Ti3La2O9 (space group P21/m), gap: own, wavelength: 589, thickness: 500 by r2SCAN meta-GGA -> theoretical optical absorption edge minus bandgap 0.25 eV, theoretical Kane energy parameter of the lowest vertical band-to-band transition 0.00 eV, n(589 nm) 2.38, birefringence (λ = 589 nm) 0.095
AgCa2O3 (space group Aem2) by an independent-particle absorption spectrum (r2SCAN, shifted to HSE06's gap) -> theoretical optical absorption edge minus bandgap 0.03 eV, birefringence (λ = 589 nm) 2.173, n(589 nm) 1.71
Sn2CdGeSe4 (space group R3m), gap: HSE06, wavelength: 589, thickness: 500 by an independent-particle absorption spectrum (r2SCAN, shifted to HSE06's gap) -> theoretical optical absorption edge minus bandgap 0.20 eV, n(589 nm) 4.86, birefringence (λ = 589 nm) 1.370
CuSbTeSe (space group Pnma) by an independent-particle absorption spectrum (r2SCAN, shifted to HSE06's gap) -> theoretical optical absorption edge minus bandgap 0.17 eV, birefringence (λ = 589 nm) 0.729, n(589 nm) 4.89